Calculated properties

At the r2SCAN meta-GGA level, N diffusion along the coincidence interface of Rh(111) with N-terminated TiN(111) (near-coincidence 16:13 cell, rotated through 13.9°, TiN layer under -0.4% and -0.4% in-plane strain) (remark: this method missed its lab check; an idealized interface) shows an energy of the substitutional N above the most stable state of N there of 0.00 eV and an energy of the interstitial N above the most stable state of N there of 0.10 eV.

At the r2SCAN meta-GGA level, an antimony substitutional on titanium in TiSi$_2$ (titanium disilicide) in Cmcm, no. 63 (remark: not checked against measurements) shows a solution energy (against bulk Sb and bulk Ti) of 6.74 eV.

At the DFT (PBEsol) level, O diffusion along the coincidence interface of Ir(111) with bcc Ta(110) (domain matching at 6:5 surface unit cells, 19.5° twist, Ta carrying strains of 0.8% and -1.3%) (remark: the same calculation in r2SCAN missed its lab check; an idealized interface; metastable, as the host can rebuild around the defect) shows an energy of the substitutional O above the most stable state of O there of 0.44 eV.

According to transition-state theory on HSE06-D3(BJ)//r²SCAN+rVV10, the reaction GeH3SiH3(g) + H* → GeH3* + SiH4(g) (exchange with a surface group; the two bonds swap partners) at a surface Sn atom next to Ge on H-covered Ge(001)-2×1 (2.56 nm² cell) (remark: not checked against measurements) has a log10 of the rate of crossing the barrier in s⁻¹ (from the gas at 1 Torr, per free site, 300 °C) of -9.2, a log10 of the rate of crossing the barrier in s⁻¹ (from the gas at 1 Torr, per free site, 400 °C) of -7.5, a log10 of the rate of crossing the barrier in s⁻¹ (from the gas at 1 Torr, per free site, 500 °C) of -6.3, a log10 of the rate constant of crossing the barrier in s⁻¹ (from the adsorbed state, 300 °C) of -2.3, a log10 of the rate constant of crossing the barrier in s⁻¹ (from the adsorbed state, 400 °C) of -0.1 and a log10 of the rate constant of crossing the barrier in s⁻¹ (from the adsorbed state, 500 °C) of 1.6.

At the PBE0-D3(BJ)/SMD//B3LYP-D4 level, the aqueous cleavage of the Ti-N bond of Ti(OH)3-NHTi(OH)3 (a cluster model of the oxidised surface of a nitride of Ti) by two HF (reactants plus 3 explicit H2O, preformed etchant complex conc. 1 M, incoming group attaches to the metal first) (remark: this method missed its lab check; includes the metal's uptake of water; the metal may hold too few waters; forms with a further bridge, which can be much lower, were left out) shows a Gibbs energy of the product complex relative to the separated reactants (25 °C) of -147.8 kJ/mol.

At the LAK on r²SCAN geometries level, an O atom (bonded to 2 In, 1 Ga and 1 Zn; 3.14 Å from the defect) at interstitial H (charge +1; as a hydroxyl; nearest metals Ga at 2.3 Å, Ga at 2.5 Å, Ga at 2.5 Å, Ga at 2.9 Å and Zn at 3.0 Å) in a-In–Ga–Zn–O with cation ratio In:Ga:Zn = 2:3:1 (remark: such values missed their lab check; a learned potential made the glass; includes a lasting rearrangement of the glass) shows a quadrupole coupling C_Q of ¹⁷O of -2.90 MHz.

According to CCSD(T)//ωB97X-D3(BJ), gaseous Ta(O)H (name: hydridooxotantalum) (remark: not checked against measurements; a ground state's spin is unsure; spin-contaminated; lacks much of the ion's spin-orbit lowering) has an adiabatic electron affinity of 1.49 eV.

At the r2SCAN meta-GGA level, an additional tin atom in the amorphous Ni$_{60}$Nb$_{40}$ matrix (atom relaxed after insertion at the largest voids, unweighted mean over sites) (remark: not checked against measurements; a learned potential made the glass) shows a solution energy (against bulk Sn) of 0.44 eV.

According to rev-vdW-DF2, the surface reaction CHCHCCHCCH_ads → CHCCHCCH_ads + CH_ads over Ir(100) (remark: this method missed its lab check) has an activation barrier from the adsorbed reactant of 1.10 eV.

According to HSE06 hybrid DFT, C on O's site next to interstitial Cu in alpha-Al2O3 in R-3c (charge +1, spin 1, about C1 symmetry, nucleus: Cu with 1 C at 1.89 Å, 5 O at 1.98 to 2.11 Å and 2 Al at 2.21 to 2.27 Å, part of the defect, 1.89 Å from the atom with the most spin) has a net spin on the atom (in its Voronoi cell) of 0.535 electrons, a net s spin on the atom (in its PAW sphere) of 0.019 electrons, a net p spin on the atom (in its PAW sphere) of 0.010 electrons and a net d spin on the atom (in its PAW sphere) of 0.493 electrons.

At the HISS level, a nitrogen–sulfur defect pair (N$_{i}$–S$_{C}$) in 4H-silicon carbide (h configuration on the C sublattice, M(q = 0) = 1 μ_B, M(q = -1) = 0 μ_B, with the q = -1 state metastable) (remark: one charge is never the lowest (negative U); such barriers missed their lab check, and real ones can be far lower) shows a classical capture barrier from the configuration-coordinate curves (electron capture at charge 0) of 0.06 eV and a Marcus capture barrier (electron capture at charge 0) of 0.07 eV.

At the harmonic transition-state theory on rev-vdW-DF2 level, the reaction TiCpCl3* → TiCpCl2* + Cl* on Al-terminated γ-TiAl(110) precovered with 3.7 CH3CH(CH2)CH3 per nm² (1.37 nm² cell) (remark: this method missed its lab check on clean surfaces' barriers; the barrier may be too high, as the path starts above the reactants' lowest state; the surface itself rearranges; the layer rearranges into a higher form than its reference, and a lower one may exist; may include a further rebuilding of the surface; may be too fast, as any rise to the separated fragments isn't counted) shows a log10 of the reaction probability per collision from the gas (300 °C, if the layer doesn't block it) of -6.8.

According to HSE06 on r²SCAN+rVV10 geometries, charge-compensated La-doped tetragonal Hf$_{0.25}$Zr$_{0.75}$O$_2$ (P42/nmc) with La on 12.5% of cation sites and vacancies on 3.12% of O sites (σ = 0, single SQS configuration, Zr$_{21}$Hf$_7$La$_4$O$_{62}$) (remark: not checked against measurements; the polar phase is strongly distorted; the tetragonal cell is distorted, and is tetragonal only on average) has a highest filled level relative to the polar Pca21 phase's (aligned at the anions) of -0.12 eV and a lowest empty level relative to the polar Pca21 phase's (aligned at the anions) of 0.16 eV.

According to HSE06 on r²SCAN geometries, an In atom (bonded to 6 O; 3.67 Å from the defect) (the higher in coupling of 2 such) at an O vacancy (charge 0; the missing O was bonded to 2 In and 1 Ga; nearest metals In at 1.6 Å, Ga at 1.7 Å, In at 2.6 Å, In at 3.3 Å and In at 3.6 Å) in amorphous oxide of In and Ga in the atomic ratio 2:1 (remark: such values missed their lab check, which had only other elements; a learned potential made the glass) has a quadrupole coupling C_Q of ¹¹⁵In of 443 MHz.

At the HSE06 on r²SCAN geometries level, interstitial Ru in a-SiCN:H with 39 at.% H (charge: 0, configurational average over supercells) (remark: not checked against measurements; the glass is a bond-switching model; a lower path may be missing) shows a barrier to migrate 10 Å from its lowest site of 2.71 eV.

At the HSE06 hybrid DFT level, a fluorine–niobium defect pair (F$_{i}$–Nb$_{Hf}$) in m-hafnia (charge -2, spin 1, about C1 symmetry, nucleus: O with 3 Hf at 2.14 to 2.25 Å and 1 Nb at 2.19 Å, 2.19 Å from the atom with the most spin) shows an isotropic ¹⁷O hyperfine coupling a of 0.82 MHz, an axial ¹⁷O hyperfine coupling b (A∥ = a + 2b) of 2.03 MHz, a quadrupole coupling eQVzz/h of ¹⁷O of 1.01 MHz, a field-gradient asymmetry η of 0.57, a net spin on the atom (in its Voronoi cell) of 0.064 electrons and a net p spin on the atom (in its PAW sphere) of 0.012 electrons.

According to DFT (PBEsol), the band of the symmetric Si-H stretch of SiH3 bonded to Si (2 modes per cell) at the reacting site after the step Si2H6(g) → SiH3* + SiH3* (at the two atoms of one dimer (bare Si and bare Si)) on Si$_{0.75}$Ge$_{0.25}$(001)(2×1) with chemisorbed H on all spectator sites (cell area 2.4 nm²) (remark: not checked against measurements; the product may have lower forms) has an infrared intensity (per cell, field normal to the surface) of 29 km/mol.

At the rev-vdW-DF2//r²SCAN+rVV10 level, initially bare rutile GeO2(110), after replacing 0.9 O per nm² by 2 Br each (1.07 nm² cell) (remark: sensitive to the slab's thickness) shows a shift of the vacuum level from the unmodified surface (against the potential deep in the slab) of -0.11 eV.

At the r²SCAN+rVV10 level, a ferroelectric Pca2_1 HfO$_2$(111) film sandwiched between Ru(0001) electrodes under short-circuit conditions (6 cation planes thick, hcp Ru strained to fit the film, abrupt single-domain model, polarization counted from cubic fluorite, polarized from bottom to top, with one O vacancy just above cation plane 5 from the bottom (by its place in the cubic fluorite), on a site that is fourfold in the bulk, one per 45 Å², neutral cell, planes counted from the interface that the polarization points away from) (remark: not checked against measurements) shows a defect-induced band shift relative to the Fermi level in cation plane 1 of -0.10 eV, a defect-induced band shift relative to the Fermi level in cation plane 2 of -0.28 eV, a defect-induced band shift relative to the Fermi level in cation plane 3 of -0.49 eV, a defect-induced band shift relative to the Fermi level in cation plane 4 of -0.73 eV, a defect-induced band shift relative to the Fermi level in cation plane 5 of -0.53 eV and a defect-induced band shift relative to the Fermi level in cation plane 6 of -0.16 eV.

According to r²SCAN ΔSCF, an O atom (neighbours Ga at 1.83 Å (which has 4 O), Ga at 1.91 Å (4 O), Zn at 1.99 Å (4 O); 2.49 Å from the defect) at interstitial H (charge -1; as H on metal; nearest metals Ga at 1.6 Å, Ga at 2.3 Å, Ga at 2.8 Å, Ga at 2.9 Å and Zn at 3.0 Å) in amorphous oxide of Ga and Zn in the atomic ratio 5:1 (remark: not checked against measurements; a learned potential made the glass; usually not the lowest form at this charge; without the cell's charged background, about 0.2 eV higher per unit of positive charge) has a core-level O 1s binding-energy shift (relative to its element's mean in the defect-free film) of -0.31 eV.

According to r²SCAN+rVV10, a 4-atom Bi cluster on bare RuAl(110) (lowest form found, unreacted with the surface) (remark: this method missed its lab check; the program warned about an electronic state; the slab's magnetism may be an artefact) has a binding energy per atom against isolated adatoms (positive if bound) of 0.08 eV, an energy to detach one atom as an isolated adatom of 0.20 eV, a binding energy per atom against free atoms (positive if bound) of 3.94 eV and an energy to split into adsorbed clusters of 2 and 2 atoms of 0.22 eV.

According to r2SCAN meta-GGA, interstitial sodium (Na$_{i}$) diffusion in HfB$_2$ (hafnium diboride) in P6/mmm, no. 191 (remark: not checked against measurements; may not be converged with the cell's size) has a solution energy at the highest saddle (against bulk Na) of 13.36 eV.

At the TASK level, an As dangling bond (backed by two Ga and one As) with added F near the interface of Al2O3 on As-terminated GaAs(001) (1.2 Å into the GaAs from interface 2, the lower As-terminated (001) face of GaAs against Al2O3) (remark: one site in one model; a metastable level in HSE06; a lower structure may be missing; the passivant doesn't stay bonded at the defect; the defect moves or rebonds away from this site; the same calculation in HSE06 missed its lab check) shows a transition level above valence band of GaAs (0/-1) of 0.65 eV.

According to rev-vdW-DF2, atomic F on the N-terminated ε-TaN(10-11) surface (8 F* per cell, areal density 9.5 nm⁻², weakest-binding F at its minimum-energy site, other F* staying adsorbed) has a largest displacement of a host atom (in the cell, from all its F atoms together) of 0.27 Å and a strain energy of the host lattice (in the cell, from all its F atoms together) of 1.71 eV.

According to r²SCAN with semicore states, an O atom (bonded to 1 Ga and 3 Zn at 1.82 to 2.41 Å) in a-In–Ga–Zn–O with cation ratio In:Ga:Zn = 1:3:6 (defect-free, melt-quenched sample 8) (remark: such values missed their lab check; a learned potential made the glass) has a quadrupole coupling C_Q of ¹⁷O of 3.57 MHz.

At the RPBE on r²SCAN geometries level, Ru on Zr's site at the coherent twin boundary through the cations on (111) in ZrN in Fm-3m (remark: not checked against measurements; the reference site may not be converged; a lower structure may be missing) shows a segregation energy (on the site nearest the fault plane, negative if bound) of -0.435 eV.

At the HSE06 ΔSCF on r²SCAN+rVV10 geometries level, a surface Ga atom (bonded to 3 As, and to P of the adsorbate; 0.6 Å below the adsorbate-free surface's top heavy atom) beside intact adsorbed PH3 on clean In$_{0.5}$Ga$_{0.5}$As(110) (adsorption density 0.69 nm⁻²) (remark: its lab check passed, but had no case like this; the alloy is an ordered stand-in) shows a core-level Ga 2p3/2 binding-energy shift (relative to the substrate's own line) of 0.07 eV.

According to PBEsol on r²SCAN geometries, interstitial Au in VN in P-6m2 (remark: not checked against measurements; it pushes an atom of V off its site) has a solution energy (against bulk Au) of 15.70 eV.

According to r²SCAN+rVV10, the band of the C-H stretch of CH2 bonded to three Mo (the lower in wavenumber of 2 such; one mode per cell) at the reacting site after the step Me* → CH2* + H* (earlier: Me is adsorbed alone) on bare Mo(110) (1.1 nm² cell) (remark: the product may have lower forms) has a mean length of the stretching bonds of 1.150 Å and a Cartesian force constant between the bond's two atoms (along the bond) of 18.6 eV/Å².

At the optB88-vdW//rev-vdW-DF2 level, the reaction CoCp(CO)2* → CoCp(CO)* + CO* on Co/Si-terminated CoSi(100) precovered with 2.6 N(CH3)2 per nm² (1.56 nm² cell) (remark: the same calculation in rev-vdW-DF2 missed its lab check on clean surfaces' barriers; an adsorbed state may be short-lived; no saddle, as the path falls straight to the products) shows an energy of the proposed path's top above the adsorbed reactant of 0.29 eV.

According to r²SCAN-D4//ωB97X-D3(BJ), the abstraction Ta(CH$_3$)$_3$Cl$_2$(g) + Cl(g) → Ta(CH$_2$)(CH$_3$)$_2$Cl$_2$(g) + HCl(g) (remark: the same calculation in ωB97M-V missed its lab check on transition metals' reaction enthalpies) has a reaction enthalpy at 298 K of -40.8 kJ/mol.

At the ωB97M-V//ωB97X-D3(BJ) level, the gas-phase protolysis Cu(P(CH3)3)Cp + HI → Cu(P(CH3)3)I + CpH shows a Eckart tunneling factor at the highest transition state (100 °C) of 1, a Eckart tunneling factor at the highest transition state (200 °C) of 1, a Eckart tunneling factor at the highest transition state (300 °C) of 1 and a Eckart tunneling factor at the highest transition state (400 °C) of 1.